Simulation summary

| Compound | System | Method | Remark | Ga 1s binding energy shift in the initial-state approximation, relative to the Ga mean in the pristine film [eV] | Ga 1s binding energy shift in the initial-state approximation, relative to the same atom without the defect [eV] |
|---|---|---|---|---|---|
| a-InGaZnO₄ (cooling rate 3 K/ps) | Ga atom (bonded to 4 O; 3.03 Å from the defect) at an O vacancy holding one H (charge +1; as H on metal; the missing O was bonded to 2 Ga and 1 Zn; nearest metals Ga at 1.8 Å, Ga at 2.0 Å, Zn at 2.7 Å, Zn at 2.9 Å and Zn at 3.2 Å) | r2SCAN | not checked against measurements; a learned potential made the glass; without the cell's charged background, about 0.2 eV higher per unit of positive charge; with the core hole its sign may differ | 0.38 | 0.20 |